Pt<sub>5</sub>InAs (P4/mmm, #123) by PBE -> near-Fermi-level density of states (DOS, window half-width ≈ 0.2 eV) 0.171 states/eV per atom
Ga<sub>2</sub>NAs (P3m1, #156) by LAK -> near-Fermi-level density of states (DOS, window half-width ≈ 0.2 eV) 0.108 states/eV per atom
NbMo (R-3m, #166) by PBEsol -> near-Fermi-level density of states (DOS, window half-width ≈ 0.2 eV) 0.889 states/eV per atom, Fermi velocity averaged over the Fermi surface 5.908 10⁵ m/s
TiReS<sub>2</sub>Se<sub>2</sub>, ultrathin sheet by r2SCAN -> near-Fermi-level density of states (DOS, window half-width ≈ 0.2 eV) 0.279 states/eV per atom
Ge<sub>2</sub>SbGaTe<sub>5</sub> (P3m1, #156) by optB88-vdW -> near-Fermi-level density of states (DOS, window half-width ≈ 0.2 eV) 0.323 states/eV per atom
CoSi (P63/mmc) by revPBE -> near-Fermi-level density of states (DOS, window half-width ≈ 0.2 eV) 0.899 states/eV per atom, energy difference ΔE with respect to the P213 phase 669.1 meV/atom
NbSiC<sub>2</sub> (R3m, #160) by PBE -> near-Fermi-level density of states (DOS, window half-width ≈ 0.2 eV) 0.472 states/eV per atom, Fermi velocity averaged over the Fermi surface 3.311 10⁵ m/s
TaSnS<sub>2</sub>Se<sub>2</sub> (P3m1, #156) by PBE+D3(BJ) -> near-Fermi-level density of states (DOS, window half-width ≈ 0.2 eV) 0.338 states/eV per atom
HfVSi2 (R-3m), on the lattice of HfTaSi2 by PBEsol -> near-Fermi-level density of states (DOS, window half-width ≈ 0.2 eV) 0.750 states/eV per atom, Fermi velocity averaged over the Fermi surface 2.924 10⁵ m/s
ordered W0.5Mo0.5PBr (P-6m2), at 0.5 GPa by LDA -> near-Fermi-level density of states (DOS, window half-width ≈ 0.2 eV) 0.951 states/eV per atom
Ag<sub>2</sub>CuSn (Pmn2<sub>1</sub>, #31), [001]–[100] shear strain: +4.5% by PBE -> near-Fermi-level density of states (DOS, window half-width ≈ 0.2 eV) 0.277 states/eV per atom, strain energy E<sub>s</sub> 3.628 meV/atom, σ<sub>shear</sub> 1.477 GPa
Ba2MnNiO6 (P4/mmm), +1% uniaxial strain along [110], other dimensions held by PBEsol -> near-Fermi-level density of states (DOS, window half-width ≈ 0.2 eV) 1.003 states/eV per atom, spin polarization ratio near the Fermi energy 3.42 %, largest single-site spin moment (m<sub>max</sub>) 2.352 Bohr magnetons